Computed values

| formula | space group | theory | result |
|---|---|---|---|
| Na3(NO3)(SO4)·H2O | P21/m | r2SCAN+rVV10 | theoretical direct band gap 3.84 eV |
| Na2CaBiH | #123 | r2SCAN meta-GGA | average partial charge on sodium by Bader partitioning 0.80 e; average partial charge on calcium by Bader partitioning 1.38 e; average partial charge on bismuth by Bader partitioning -2.13 e; average partial charge on hydrogen by Bader partitioning -0.85 e |
| Cu2HgMnS4 | #121 | r2SCAN meta-GGA | Drude plasma energy ħΩ_p 2.27 eV; root-mean-square Fermi velocity 3.32 ×10⁵ m/s; product of electrical resistivity ρ and carrier mean free path λ 36.2 ×10⁻¹⁶ Ω m²; minimum plasma frequency 2.16 eV; maximum Drude plasma frequency 2.47 eV; ρλ along the most favorable axis 32.5 ×10⁻¹⁶ Ω m² |
| Ca3PbCl8 | #166 | r2SCAN+rVV10 | average partial charge on calcium by Bader partitioning 1.61 e; average partial charge on lead by Bader partitioning 1.33 e; average partial charge on chlorine by Bader partitioning -0.77 e |
| Tl2CuMnS4 | Fddd | r2SCAN meta-GGA | energy above the hull (EAH) 54 meV per atom; E_coh 3.38 eV/atom; mass per unit volume 5.61 g/cm3; spin-orbit-corrected formation energy per atom -0.456 eV/atom |
| FeRh6Ir | #123 | r2SCAN meta-GGA | V_zz at the Fe nucleus -0.89 ×10²¹ V/m²; quadrupole asymmetry parameter for iron 0.00 |
| Hf4Pd | #139 | r2SCAN meta-GGA | minimum Hf–Pd interatomic distance 2.88 angstrom; shortest Hf–Hf distance 3.09 angstrom |
| CsRbCa2P2 | P4mm | r2SCAN+rVV10 shifted to the HSE06 gap | theoretical absorption onset relative to the band gap 0.49 eV; energy at which direct absorption first reaches 10 per micrometre 2.99 eV; direct-transition absorption coefficient α(589 nm) 0.00 per μm; photovoltaic efficiency limit of a 0.5 μm film from direct optical transitions 5.8 % |